Fe$_{2}$RuZr$_{3}$ (P4/mmm) by r²SCAN → net magnetic moment μ 0.26 Bohr magnetons per atom
Hf2N (Pnnm), (010) surface, 5.4 Å film by r²SCAN → electronic DOS in a window of about ±0.2 eV centered on the Fermi energy 1.034 states/eV per atom
defect antifluorite CoLi$_{6}$O$_{4}$ by mBJ → largest on-site spin moment 2.716 Bohr magnetons
Al$_{3}$Ru$_{6}$TaTi$_{2}$(10$\bar{1}$0) slab (P$\bar{3}$m1), 11.1 Å film by GGA-PBEsol → E$_{vac}$ − E$_{F}$ 4.27 eV
Ti$_{2}$CaO$_{4}$ (Cmcm), Ba$_\text{Ca}$ defect, 1 in 6 by HISS → electronic DOS in a window of about ±0.4 eV centered on the Fermi energy 0.047 states/eV per atom
Ga$_{4}$N$_{3}$P (Pm) by HSE → calculated maximum gap around the Fermi energy 0.453 eV, calculated electronic gap between occupied and empty levels 0.453 eV
Sc4GeAsTe2 (P2/m), neutral Ge-on-Sc antisite (next to 1 As, 2 Ge and 3 Te), 32-atom cell, from the pure elements by HSE (remark: doubtful: it includes the strain energy of another functional's geometry) → defect formation energy 2.78 eV
ZnNiCoGe(110) slab (F$\bar{4}$3m), 8.1 Å film by BEEF-vdW → E$_{vac}$ − E$_{F}$ 4.95 eV
SnAg$_{2}$Te$_{3}$ (Fdd2) by TM → calculated maximum gap around the Fermi energy 0.399 eV; vs lab value: SnAg2Te3 (phase not stated): band gap 0.08 eV (thermal gap, transport)
AlMn (P4/mmm), Pb$_\text{Al}$ defect, 1 in 16 by BLYP → electronic DOS in a window of about ±0.4 eV centered on the Fermi energy 0.599 states/eV per atom, electron spin polarization in an energy window around E$_{F}$ -39.82 %, total magnetization of the cell 35.7 Bohr magnetons, largest on-site spin moment 2.251 Bohr magnetons
Bi$_{2}$CsBr$_{7}$ (P$\bar{1}$), neutral Va$_\text{Br}$ defect (site 4 of 7), 40-atom cell by r²SCAN → calculated maximum gap around the Fermi energy 1.378 eV, calculated electronic gap between occupied and empty levels 0.814 eV
RhRb$_{3}$H$_{6}$(110) slab (Fm$\bar{3}$m), 12.2 Å film by optB86b-vdW (remark: doubtful: it includes the strain energy of another functional's geometry) → γ$_{surf}$ 0.46 J/m^2
Al$_{2}$NiFe (P4/mmm), Au$_\text{Ni}$ defect, 1 in 8 by GGA-PBEsol → electronic DOS in a window of about ±0.4 eV centered on the Fermi energy 0.596 states/eV per atom
AgAs$_{2}$(001) slab (P2$_{1}$/c), 11.6 Å film by mTASK → calculated minimum direct energy gap 0.438 eV
NiPtSi$_{2}$ (P2$_{1}$/m) by r²SCAN → formation enthalpy -0.59 eV atom⁻¹
Co$_{2}$IrTi$_{3}$ (P4/mmm), neutral C$_\text{i}$ defect, 24-atom cell by r²SCAN (remark: doubtful) → total magnetization of the cell 7.591 Bohr magnetons
MnFeCoPd (P4mm) by GAM → net magnetic moment μ 2.11 Bohr magnetons per atom
In$_{7}$PAs$_{4}$Sb$_{2}$ (R3m), neutral As$_\text{In}$ defect (site 3 of 7), 42-atom cell by BEEF-vdW → calculated electronic gap between occupied and empty levels 0.000 eV
ordered Ba$_{0.375}$Sr$_{0.625}$S (Amm2) by rSCAN (remark: doubtful: it includes the strain energy of another functional's geometry) → energy of mixing ΔE$_{mix}$ (reference states: BaS and SrS, both in space group P63/mmc) 23.84 meV per atom
ScI$_{3}$, Ti$_\text{Sc}$ defect in a sheet, 1 in 8 by HSE → unit-cell edge length a 7.290 Å, thickness between the outermost atoms 3.351 Å, average of the 6 shortest interatomic distances from the doping site 2.820 Å, change in the in-plane area per atom -0.459 %
CrMgRb$_{2}$H$_{6}$ (P$\bar{3}$m1) by GGA-PBEsol (remark: doubtful: two programs disagree under PBEsol) → largest on-site spin moment 1.491 Bohr magnetons
AlRu$_{2}$Sc$_{8}$ (Cm), W$_\text{Sc}$ defect (5-fold site), 1 in 24 by r²SCAN → unit-cell edge length a 8.032 Å, b-axis lattice constant 14.60 Å, unit-cell edge length c 4.816 Å, average of the 5 shortest interatomic distances from the doping site 2.838 Å, relative change in mean atomic volume -1.383 %
La2YScO6 (R3), Ba substituting for La (site 2 of 2), 1 in 6 by GGA-PBEsol → calculated maximum gap around the Fermi energy 3.795 eV, calculated electronic gap between occupied and empty levels 0.000 eV
ordered WSe$_{0.75}$Te$_{1.25}$ (P3m1), As$_\text{Te}$ defect (site 3 of 5), 1 in 15 by rVV10 (remark: doubtful) → total magnetization of the cell 0.263 Bohr magnetons, largest on-site spin moment 0.051 Bohr magnetons
zircon-type VLuO$_{4}$, Ga$_\text{V}$ defect, 1 in 6 by r2SCAN+rVV10 → total magnetization of the cell 2 Bohr magnetons, largest on-site spin moment 0.369 Bohr magnetons
Ga$_{4}$Pd$_{3}$IrY$_{2}$ (P$\bar{4}$m2), Ag$_\text{Ir}$ defect, 1 in 4 by GGA-PBEsol → substitution energy 0.85 eV
ordered Hf$_{0.25}$Zr$_{0.75}$N(110) slab (P4/mmm), 4.5 Å film by GGA-PBEsol → γ$_{surf}$ 1.67 J/m^2
Ga$_{2}$In$_{3}$Mg$_{4}$, slab model of the (110) surface, about 8 Å thick (on the ordered crystal's own axes), with Al for the outermost In by LDA → electronic DOS in a window of about ±0.2 eV centered on the Fermi energy 0.322 states/eV per atom
Al$_{3}$CuRu$_{2}$(001) slab (Pmma), 12.6 Å film by HSE (remark: doubtful: it includes the strain energy of another functional's geometry) → γ$_{surf}$ 1.43 J/m^2
Y3Ag2Al7 (R-3m), Zr substituting for Y (20-fold site), 8.33% Zr by rev-vdW-DF2 → electronic DOS in a window of about ±0.4 eV centered on the Fermi energy 0.360 states/eV per atom
NiPtCo$_{2}$ (I4/mmm), neutral Pt$_\text{Co}$ defect, 36-atom cell, from the pure elements by r2SCAN+rVV10 (remark: doubtful: it includes the strain energy of another functional's geometry) → defect formation energy 0.02 eV
Ir$_{6}$CrTi (P4/mmm), Pt$_\text{Ir}$ defect (site 2 of 2), 1 in 24 by BEEF-vdW → electronic DOS in a window of about ±0.4 eV centered on the Fermi energy 0.738 states/eV per atom, electron spin polarization in an energy window around E$_{F}$ 28.55 %, total magnetization of the cell 3.286 Bohr magnetons, largest on-site spin moment 1.322 Bohr magnetons